Computed values

Lu1 O1 P1 Zn1 (space group R-3m), uniaxially strained by -2.4% along [0001] / MACE-MPA-0 (machine-learned potential) / strain energy per atom 4.930 meV/atom / tension-positive uniaxial stress -4.070 GPa
Pt1 Rh1 V2 (space group P4/mmm) / HSE / lowest optical phonon frequency at Γ (imaginary shown as negative) 91.87 cm^-1